First-principles data

Q: What does rev-vdW-DF2 give for the band of the bend of OH bonded to Si (mixed with the motion of the slab's own bonds; Si-O stretch of OH bonded to Si; the higher in wavenumber of 2 such; 3 modes per cell) at the reacting site before the step O-H* + Mo(NtBu)2(NMe2)2 → O-Mo(NtBu)2(NMe2)* + HNMe2 on OH-terminated α-cristobalite SiO₂(101) with 4.9 single Si-OH groups per nm² (1.6 nm² cell) (remark: not checked against measurements)?
A: The out-of-plane IR intensity per cell is 27 km/mol.

Q: What does rev-vdW-DF2 give for the band of the bend of SiH bonded to Cl and two Si (the higher in wavenumber of 2 such; one mode per cell) at the reacting site before the step Cl* + H* → HCl(g) (with one atom from each of two neighbouring top atoms that aren't dimerised (SiH-Cl and GeH-H); each site atom also has an outer H) on Si(001)-2×1 with adsorbed H on all spectator sites (2.4 nm² cell) (remark: not checked against measurements)?
A: The out-of-plane IR intensity per cell is 14 km/mol.